First-principles data

compound & symmetry & case & lab value & method & remark & magnetic moment [μB per atom] \\
\hline
potassium tetrafluorocobaltate(II) & #139 & lattice fixed to that of K₂MnF₄ & - & DFT-PBEsol & - & 0.00 \\
lithium iron arsenate & #62 & lattice fixed to that of LiFePO₄ & - & DFT-PBEsol & - & 0.57 \\
chromium oxybromide & - & 2D sheet, biaxial in-plane strain ε = -3% & - & PBE+U & - & 1.00 \\
Ca₂FeMoAs₄ & #115 & at a pressure of 6 GPa & - & DFT-PBE & - & 0.29 \\
ScLaBiFeO₆ & #146 & - & - & PBE0 & not the ground state & 0.50 \\
cubic titanium trifluoride & - & - & - & DFT-PBEsol & - & 0.25 \\
PbBiFeTiO₆ & #44 & biaxially strained by -1.5% in the (100) plane, cell otherwise fixed & - & DFT (r2SCAN) & - & 0.50 \\
spinel CdCr2S4 & Fd-3m & -0.5% biaxial strain in the (001) plane & unstrained CdCr2S4 (spinel, Fd-3m): saturation moment per atom 0.843 μB & DFT-PBEsol & - & 0.86 \\